Calculated properties

* K2TlAsCl6 (space group R3): PBEsol atomic volume 30.6 Å³ per atom
* Ir2RhAl3 (space group Cmmm): r2SCAN+rVV10 atomic volume 13.3 Å³ per atom